Computed values

compound	space group	method	result
cesium aluminum hydride (CsAlH2)	Cmcm	r2SCAN shifted to the HSE06 gap	calculated energy difference ΔE (absorption onset minus band gap) 0.00 eV; direct absorption edge (α = 10 μm⁻¹) 1.59 eV; ideal solar cell efficiency for a 0.5 μm thick absorber with direct absorption only 33.1 %
FeTi2O5	Cmcm	r2SCAN+U shifted to the HSE06 gap	calculated energy difference ΔE (absorption onset minus band gap) 0.06 eV; direct absorption edge (α = 10 μm⁻¹) 3.97 eV; α_dir(589 nm) 1.9 per μm; ideal solar cell efficiency for a 0.5 μm thick absorber with direct absorption only 20.3 %
yttrium scandium nitride (YScN2)	P4/mmm	r2SCAN shifted to the HSE06 gap	calculated energy difference ΔE (absorption onset minus band gap) 0.31 eV; direct absorption edge (α = 10 μm⁻¹) 1.75 eV; α_dir(589 nm) 17 per μm; ideal solar cell efficiency for a 0.5 μm thick absorber with direct absorption only 24.1 %
barium manganese bismuth fluoride (BaMnBiF)	P4/nmm	r2SCAN+rVV10 shifted to the HSE06 gap	calculated energy difference ΔE (absorption onset minus band gap) 0.02 eV; direct absorption edge (α = 10 μm⁻¹) 2.41 eV; α_dir(589 nm) 3.0 per μm; ideal solar cell efficiency for a 0.5 μm thick absorber with direct absorption only 31.6 %
BaSnOTe	Pnma	r2SCAN+rVV10 shifted to the HSE06 gap	calculated energy difference ΔE (absorption onset minus band gap) 0.06 eV; direct absorption edge (α = 10 μm⁻¹) 2.07 eV; ideal solar cell efficiency for a 0.5 μm thick absorber with direct absorption only 29.4 %
CaEuH2I2	P4mm	r2SCAN+rVV10 shifted to the HSE06 gap	calculated energy difference ΔE (absorption onset minus band gap) 0.22 eV; direct absorption edge (α = 10 μm⁻¹) 3.02 eV; α_dir(589 nm) 0.00 per μm; ideal solar cell efficiency for a 0.5 μm thick absorber with direct absorption only 6.4 %
mercury indium uranium bromide (HgInUBr6)	P-31c	r2SCAN+U shifted to the HSE06 gap	calculated energy difference ΔE (absorption onset minus band gap) 0.04 eV; direct absorption edge (α = 10 μm⁻¹) 1.50 eV; α_dir(589 nm) 23 per μm; ideal solar cell efficiency for a 0.5 μm thick absorber with direct absorption only 26.8 %
magnesium titanium oxide (MgTi2O4)	I41/a	r2SCAN+U shifted to the HSE06 gap	calculated energy difference ΔE (absorption onset minus band gap) 0.71 eV; direct absorption edge (α = 10 μm⁻¹) 2.65 eV; α_dir(589 nm) 0.74 per μm; ideal solar cell efficiency for a 0.5 μm thick absorber with direct absorption only 14.6 %
strontium zinc zirconium sulfide (Sr2ZnZrS5)	Cmc21	r2SCAN shifted to the HSE06 gap	calculated energy difference ΔE (absorption onset minus band gap) 0.46 eV; direct absorption edge (α = 10 μm⁻¹) 3.32 eV; α_dir(589 nm) 0.44 per μm; ideal solar cell efficiency for a 0.5 μm thick absorber with direct absorption only 15.5 %
silver technetium bromide (AgTcBr5)	C2/c	r2SCAN+rVV10 shifted to the HSE06 gap	calculated energy difference ΔE (absorption onset minus band gap) 0.06 eV; direct absorption edge (α = 10 μm⁻¹) 2.02 eV; α_dir(589 nm) 17 per μm; ideal solar cell efficiency for a 0.5 μm thick absorber with direct absorption only 29.4 %
strontium silver scandium telluride (SrAgScTe3)	P21/m	r2SCAN+rVV10 shifted to the HSE06 gap	calculated energy difference ΔE (absorption onset minus band gap) 0.41 eV; direct absorption edge (α = 10 μm⁻¹) 2.27 eV; α_dir(589 nm) 5.0 per μm; ideal solar cell efficiency for a 0.5 μm thick absorber with direct absorption only 20.3 %
sodium silver cerium bromide (Na2AgCeBr8)	P-1	r2SCAN+rVV10 shifted to the HSE06 gap	calculated energy difference ΔE (absorption onset minus band gap) 0.09 eV; direct absorption edge (α = 10 μm⁻¹) 2.18 eV; α_dir(589 nm) 5.6 per μm; ideal solar cell efficiency for a 0.5 μm thick absorber with direct absorption only 25.6 %